First-principles data

[HSEsol] Ca₇Cu₁₆NiO₃₂ in No. 3: formation enthalpy = -1.23 eV per atom